Compound, System, Method, Remark, "Reaction energy ΔE per +/− charge pair deposited on the surfaces of the adsorbate-free slab, with H2O as reactant (negative if downhill) [eV]"
unsupported 8-cation-layer (101) slab cleaved from ferroelectric o-Hf0.5Zr0.5O2 (Pca21), "polar axis c, Hf and Zr in alternate planes, at +3% biaxial strain, with 1 × (OH⁻ added on the positive face and H⁺ added on the negative face) per 39 Å² cell", HSE06 on r2SCAN+rVV10 geometries, not checked against measurements; includes the effect of the field from its faces' net charge; the bare film is only metastable, -2.180
a free-standing (001) film of 6 cation layers cut from polar orthorhombic (Pca21) ZrO2, "polar axis c, at +1.5% biaxial strain, with 1 × (OH⁻ added on the positive face and H⁺ added on the negative face) per 27 Å² cell", r2SCAN+rVV10, "not checked against measurements; rough, as the bare film leaves this phase", -1.173
unsupported 8-cation-layer (011) slab cleaved from ferroelectric o-HfO2 (Pca21), "polar axis c, with 2 × (OH⁻ added on the positive face and H⁺ added on the negative face) per 37 Å² cell", PBEsol on r2SCAN+rVV10 geometries, not checked against measurements; includes the effect of the field from its faces' net charge; the bare film is only metastable; it may have no barrier to the lower form; only metastable, -1.650